According to r²SCAN, cesium potassium iodide (CsK4I5) [Pmma] has a magnetic moment of 0.00 Bohr magnetons per atom. At the r2SCAN+D4 level, ICl [P2_1/c] shows a magnetic moment of 0.00 Bohr magnetons per atom. At the r2SCAN+U level, lithium nickel molybdenum oxide (Li2NiMoO4) [P2/c] shows a magnetic moment of 0.00 Bohr magnetons per atom. At the r²SCAN level, MnNaHO [I2_12_12_1] shows a magnetic moment of 0.00 Bohr magnetons per atom. According to r2SCAN+U, KTi2F7 [C2] has a magnetic moment of 0.00 Bohr magnetons per atom. At the r²SCAN level, potassium molybdenum oxide (K2MoO4) [Fd-3m] shows a magnetic moment of 0.00 Bohr magnetons per atom. At the GGA-PBE level, KAlSeS [I212121] shows a magnetic moment of 0.00 Bohr magnetons per atom. At the GGA-PBE level, high-temperature Ir2LaSi2 shows a magnetic moment of 0.00 Bohr magnetons per atom. According to r2SCAN+rVV10, TlLaTe2 [Fm-3m] has a magnetic moment of 0.00 Bohr magnetons per atom. At the rev-vdW-DF2 level, As2SeS [Pc] shows a magnetic moment of 0.00 Bohr magnetons per atom. According to GGA-PBE, copper beryllium sulfide (Cu2Be3S5) [I-4m2] has a magnetic moment of 0.00 Bohr magnetons per atom. According to r2SCAN+U, lithium nickel iron oxide (LiNi2FeO4) [I4/mmm] has a magnetic moment of 0.00 Bohr magnetons per atom. According to HSE, CsAgCl2 [Cmcm] has a magnetic moment of 0.00 Bohr magnetons per atom. According to GGA-PBE, intermetallic Pr3Au3Bi4 [I-43d] (remark: 4f moments left out) has a magnetic moment of 0.00 Bohr magnetons per atom. According to GGA-PBE, samarium manganese nitride (Sm2MnN3) [Immm] (remark: 4f moments left out) has a magnetic moment of 0.00 Bohr magnetons per atom. At the r²SCAN level, intermetallic LiLaMgAg [F-43m] shows a magnetic moment of 0.19 Bohr magnetons per atom. According to r²SCAN, intermetallic Sr3Hg2Tl [P4/mmm] has a magnetic moment of 0.00 Bohr magnetons per atom. According to r²SCAN, lithium zirconium nitride (Li3Zr5N7) [P3m1] has a magnetic moment of 0.00 Bohr magnetons per atom. According to r²SCAN, chromium rhenium oxide (CrReO5) [P4/n] has a magnetic moment of 0.00 Bohr magnetons per atom. At the r²SCAN level, intermetallic Y2PtTl [P4/mmm] shows a magnetic moment of 0.00 Bohr magnetons per atom. At the GGA-PBE level, potassium bromide (KBr) [P6_3/mmc] shows a magnetic moment of 0.00 Bohr magnetons per atom. At the r2SCAN+rVV10 level, Si9O20H4 [C2] shows a magnetic moment of 0.00 Bohr magnetons per atom. According to r²SCAN, cesium palladium iodide (Cs2PdI6) [I4/mmm] has a magnetic moment of 0.00 Bohr magnetons per atom. According to GGA-PBE, intermetallic KGa3 [I-4m2] has a magnetic moment of 0.00 Bohr magnetons per atom.